First-principles data

Compound  System  Method  Remark  Isotropic ⁸⁹Y hyperfine coupling a [MHz]  Axial ⁸⁹Y hyperfine coupling b (A∥ = a + 2b) [MHz]
cubic Y2O3  Cu_{Y}, charge -1, spin 1/2, on the Y site with 6 O at a mean 2.28 Å, about C1 symmetry, nucleus: Y with 6 O at 2.24 to 2.37 Å, 4.06 Å from the atom with the most spin  DD-PBE0 on HSE06 geometries  hardly checked against measurements for such a metal; the isotropic part lacks core polarization  -1.45  -0.26